Simulation summary

KBiMn2Cl8 (P-1)
functional: r2SCAN+U+rVV10
enthalpy of formation: -1.52 eV atom⁻¹